[rev-vdW-DF2] SiH3Cl adsorbed on the Si-precovered (13.7 nm⁻²), Co/Si-terminated (100) surface of CoSi, 1.17 nm² cell (remark: this method missed its lab check on clean surfaces; it may split as it lands; it binds differently on the clean surface): E_ads − E_ads(clean surface), positive if weaker = 1.21 eV
[r2SCAN with a full core hole] amorphous Ga-Zn oxide (Ga:Zn = 5:1), O atom (neighbours Ga at 1.87 Å (which has 4 O), Ga at 1.87 Å (4 O), Ga at 1.92 Å (4 O)), defect-free, quenched sample 8, 1 eV broadening, energy scale calibrated to ZnO's measured peak (remark: not checked against measurements; a learned potential made the glass): X-ray absorption cross section at the single peak of the oxygen K edge = 1.78 Mb
[r2SCAN+rVV10] pristine Mo(110), band of the antisymmetric Mo-C stretch of C bonded to three Mo and O (mixed with the skeletal bend at C bonded to three Mo and O; one mode per cell) at the reacting site after the step CoCp(CO)2 → Co(C5H5)(CO)* + CO*, 1.1 nm² cell (remark: not checked against measurements; the product may have lower forms): infrared intensity I_⊥ (per cell, field perpendicular to the surface plane) = 0.1 km/mol
[rev-vdW-DF2] the reaction Al(CH3)2Cl* → Al(CH3)2* + Cl* on Al/Ni-terminated NiAl(110) precovered with 2.4 dmap per nm², 1.64 nm² cell, dmap: 1-dimethylamino-2-propoxide (remark: this method missed its lab check on clean surfaces' barriers; the layer has a lower arrangement that the search missed): activation barrier relative to the adsorbed reactant = 0.26 eV
[harmonic transition-state theory on optB88-vdW//rev-vdW-DF2] step SiH4* → SiH3* + H* on EtCp-precovered NiSi(111) (Ni/Si termination, 1.9 EtCp nm⁻²), 1.54 nm² cell (remark: the same calculation in rev-vdW-DF2 missed its lab check on clean surfaces' barriers; an adsorbed state may be short-lived; the saddle has no imaginary mode on a rigid slab): log10(k_f/s⁻¹) at 200 °C = 8.2, log10(k_f/s⁻¹) at 300 °C = 8.7, log10(k_f/s⁻¹) at 400 °C = 9.1
[r2SCAN on HSE06 geometries] sapphire (Al2O3), H(i)-Hf(Al) pair, charge +1, spin 1/2, about C1 symmetry, nucleus: O with 4 Al at 1.88 to 2.00 Å and 1 H at 2.03 Å, 2.03 Å from the atom with the most spin, mean of 2 alike (remark: this charge is never the stable one; in a test radical the isotropic part was over 25% off the all-electron value): Fermi contact hyperfine coupling a_iso of ¹⁷O = -25.7 MHz, electron–nuclear dipolar coupling constant T for ¹⁷O (A∥ = A_iso + 2T) = -9.16 MHz
[ωB97M-V/SMD//B3LYP-D4 with no outer waters] aqueous conversion of [Cu(C4H4O5)(H2O)3]⁻ (roughly seesaw, singlet, ligand bound by 1 carboxyl O, protonated at alcohol O) to [Cu(C4H4O5)(H2O)]⁻ (T-shaped, singlet, ligand bound by 1 alcohol OH and 1 carboxyl O, protonated at coordinated alcohol O), balanced by liquid water; ligand, in any protonation state: L-malate (remark: not checked against measurements): ΔG° at 25 °C = -10.1 kJ/mol
[PBEsol ΔSCF on r2SCAN+rVV10 geometries] bare Cu(111) surface, C atom (bonded to 3 H and N; one of 8 alike) of intact adsorbed Ti(NMe2)4, coverage 0.67 per nm² (remark: not checked against measurements): core-level C 1s binding-energy shift (relative to C bonded to 3 H and N in gaseous Ti(NMe2)4, a mean over 8 such atoms, after adding the adsorbate-free surface's work function) = -0.29 eV
[DFT (PBEsol)] α-cristobalite SiO2(101) with 4.9 single silanols per nm², band of the O-H stretch of weakly hydrogen-bonded OH bonded to Si (the lower in wavenumber of 2 such; 3 modes per cell) at the reacting site before the step O-H* + Si(nPr)(OMe)3 → O-Si(nPr)(OMe)2* + MeOH, 1.6 nm² cell (remark: not checked against measurements; rough, from few k-points): IR intensity per cell summed over both in-plane directions = 1600 km/mol
[PBEsol on HSE06 geometries] monoclinic HfO2 [P21/c], Rh(Hf), charge +2, spin 3/2, about C1 symmetry (remark: a lower, rearranged state exists): total net spin on hafnium atoms = 0.00 electrons, total net spin on oxygen atoms = 1.90 electrons, total net spin on rhodium atoms = 1.10 electrons
[rev-vdW-DF2] β-Si3N4(0001) with 6.0 NH2 and 6.0 NH per nm², band of the Si-N stretch of NH2 bonded to Hf and Si (3 modes per cell) at the reacting site after the step N-H* + HfI4 → N-HfI3* + HI, 1.5 nm² cell (remark: the product may have lower forms): mean bond length ⟨r⟩ of the stretching bonds = 1.769 Å
[rev-vdW-DF2 on r2SCAN+rVV10 geometries] amorphous Y2O3 network, one He atom, at one cell's bottleneck, in a ring of 4 Y and 4 O atoms, centred 2.01 Å from the nearest atom of the undisturbed glass, closest contact He to O 2.20 Å (remark: not checked against measurements; a learned potential made the glass): activation energy for permeation, from the gas phase to the top of the easiest path through the glass = 0.71 eV, activation energy for diffusion, from the most stable site to the top of the easiest path through the glass = 0.54 eV
[rev-vdW-DF2] pristine Ru(0001), band of the skeletal bend at CH bonded to two C and N (mixed with the rock of CH3 bonded to C; Ru-N stretch of N bonded to two C and Ru; the highest in wavenumber of 3 such; one mode per cell) at the reacting site after the step SiH3(NiPr2) → SiH3* + NiPr2*, 1.0 nm² cell (remark: such values missed their lab check in r2SCAN+rVV10; the product may have lower forms): harmonic wavenumber = 417 cm^-1
[r2SCAN on HSE06 geometries] zinc-blende GaAs, Ga(As)-As(Ga) pair, charge +1, spin 1/2, about Cs symmetry, nucleus: As with 4 Ga at 2.45 to 2.46 Å, 3.97 Å from the atom with the most spin, mean of 2 alike (remark: probably depends on the cell's size; sensitive to the k-mesh; rough, as it's sensitive to the k-mesh): ⁷⁵As nuclear quadrupole coupling constant = -12.7 MHz
[DFT (LDA)] cation-codoped polar orthorhombic HfO2 containing Y (3.12% of cation sites) and V (3.12% of cation sites), stress-free, one quasi-random Hf30YVO64 cell, single domain, axis 1 the long one and 3 along the polarization as counted from fluorite (remark: not checked against measurements): elastic constant C44 = 87 GPa, elastic constant C55 = 79 GPa, elastic constant C66 = 130 GPa
[DFT (r2SCAN)] amorphous In-Ga-Zn oxide (In:Ga:Zn = 5:1:6), Zn atom (bonded to 4 O; 3.75 Å from the defect) at an O vacancy (charge +2; the missing O was bonded to 4 Zn; nearest metals Zn at 2.5 Å, Zn at 2.6 Å, Zn at 2.6 Å, Zn at 2.9 Å and Zn at 3.0 Å) (remark: not checked against measurements; a learned potential made the glass; without the cell's charged background, about 0.2 eV higher per unit of positive charge; with the core hole its sign may differ): initial-state zinc 1s core-electron binding energy minus its mean value in the film without defects = 0.13 eV, initial-state Zn 1s core-level binding energy shift relative to the same atom in the defect-free structure = -0.07 eV